First-principles data

Task: estimate the PBEsol on HSE06 geometries result for a vacancy of O next to a vacancy of O in monoclinic ZrO2 (P21/c) (charge -1, spin 1/2, on the O site with 4 Zr at a mean 2.21 Å and the O site with 4 Zr at a mean 2.21 Å, about Ci symmetry, nucleus: Zr with 5 O at 2.06 to 2.26 Å, with the most spin, mean of 2 alike) (remark: hardly checked against measurements for such a metal; the orbital term is left out, and may be large; the isotropic part lacks core polarization).
Answer: ⁹¹Zr dipolar hyperfine term T (A∥ = a_iso + 2T) 7.21 MHz

Task: estimate the PBEsol on HSE06 geometries result for the N_{O} defect in ordered Hf0.5Zr0.5O2 (Pc) (polar orthorhombic phase, Hf and Zr in alternate (001) planes, charge +2, spin 1/2, on the O site with 2 Hf and 1 Zr at a mean 2.11 Å, about C1 symmetry, nucleus: Zr with 7 O at 2.02 to 2.45 Å, 3.25 Å from the atom with the most spin) (remark: the isotropic part lacks core polarization).
Answer: ⁹¹Zr dipolar hyperfine term T (A∥ = a_iso + 2T) -2.74 MHz